Calculated properties

## Sn2NiFeNb2 in I-42d
PET-OMat-S (machine-learned potential) results
ΔHf: -0.3 eV per atom